Calculated properties

Q: What does vdW-DF2 give for Mo(NMe2)4 adsorbed on W(110), with half a layer of O in threefold hollows (2×1) (coverage 0.88 per nm², intact)?
A: The shortest N_ads–W_surf bond distance is 2.31 Å.